| Formula | Space group | Case | experimental value | Functional | Remark | Result |
|---|---|---|---|---|---|---|
| HfZrPd3Ag | Imm2 | - | - | HSEsol | - | calculated bandgap 0.00 eV |
| RuNiGaAl | Pmmm | - | - | DFT-PBEsol | - | D(E) averaged from about 0.2 eV below to about 0.2 eV above EF 0.310 states/eV per atom; average Fermi velocity 5.196 10⁵ m/s; modulus of rigidity (Hill average) 99.24 GPa; aggregate Young's modulus Y (VRH) 255.8 GPa; direction-averaged Drude plasma frequency 4.792 eV; mean ρ0 × λ over crystal directions 15.28 10⁻¹⁶ Ω m² |
| Sn2Te3 | R-3m | - | - | rVV10 | - | calculated bandgap 0.00 eV |
| ordered ZrNb0.5Ta0.5N2 | Pmm2 | - | - | r²SCAN+rVV10 | - | D(E) averaged from about 0.2 eV below to about 0.2 eV above EF 0.405 states/eV per atom |
| Cd2InN4P | Pmn2_1 | - | - | PET-OMat-S (machine-learned potential) | without LO-TO splitting | top zone-centre optical mode 861 cm^-1 |
| Ge3SiSn2 | Cm | - | - | DFT-PBEsol | - | lowest q = 0 optical phonon frequency ν_opt (minus sign if imaginary) 58.37 cm^-1 |
| BiSSbSeTe | Cm | (100) plane strained biaxially by +2% | - | r²SCAN+D4 | - | volume 30.3 A^3/atom |
| AgAl3As2Se2 | P-4m2 | - | - | rMS-RPBEl | - | formation enthalpy -0.53 eV atom⁻¹ |
| CoFe4 | C2/m | - | - | PET-OMat-S (machine-learned potential) | - | volume 10.3 A^3/atom |
| Ga2SSeTe2Zn | P1 | (100) plane strained biaxially by -1% | - | DFT-PBEsol | doubtful | ε∞ (isotropic average) 9.256; direction-averaged n(0) 3.042 |
| ordered Mg0.2Cd0.8Se0.4Te0.6 | R3m | pressurized to 6 GPa | - | GW (G₀W₀@r²SCAN) | - | calculated bandgap 1.54 eV |
| NbPd2 | Immm | -1% biaxial strain in the (100) plane | - | optB88-vdW | - | D(E) averaged from about 0.2 eV below to about 0.2 eV above EF 0.610 states/eV per atom; average Fermi velocity 5.375 10⁵ m/s |
| InPdRhZn | F-43m | - | - | PET-OMAD-S (machine-learned potential) | - | formation enthalpy -0.48 eV atom⁻¹ |
| Ca4Se5Sr2Te | C2 | under +3.38% shear between [100] and [010] | - | DFT-HSE06 | - | calculated minimum direct band gap 3.365 eV; E(ε) − E(0) 3.054 meV per atom; shear stress 1.006 GPa |
| cinnabar-type mercury telluride | - | (11-20) plane strained biaxially by +1% | - | AM05 | - | E(ε) − E(0) 1.272 meV per atom; mean biaxial stress (tension positive) 0.754 GPa |
| B2 cobalt aluminide | - | under +3.6% shear between [110] and [001] | unstrained CoAl (Pm-3m): band gap = 0 eV (metallic, no gap) | DFT-r2SCAN | - | calculated bandgap 0.00 eV |
| FTeY | Cmcm | - | - | PET-MAD-S 1.6 (machine-learned potential) | - | formation enthalpy -2.96 eV atom⁻¹ |
| ordered Ta0.5Nb0.5SiP | P4mm | - | - | DFT-PBEsol | without LO-TO splitting | top zone-centre optical mode 474 cm^-1 |
| GaSc2Ti | P4/mmm | - | - | HSEsol | - | lowest q = 0 optical phonon frequency ν_opt (minus sign if imaginary) 155.8 cm^-1 |
| Zr2CN | P3m1 | - | - | N12 | - | D(E) averaged from about 0.4 eV below to about 0.4 eV above EF 0.248 states/eV per atom |
| Ag3C6LiNa2 | R32 | - | - | r²SCAN+D4 | doubtful: it includes the strain energy of another functional's geometry | formation enthalpy 0.37 eV atom⁻¹ |
| GaLaPt2Ti | I-4m2 | - | - | HISS | - | D(E) averaged from about 0.2 eV below to about 0.2 eV above EF 0.630 states/eV per atom |
| Si6Ta2Ti | C222 | - | - | DFT-PBEsol | - | Debye temperature (elastic) 596.8 K |
| zinc-blende Si0.5Ge0.5 | F-43m | - | - | PET-MAD-S 1.6 (machine-learned potential) | - | volume 21.4 A^3/atom |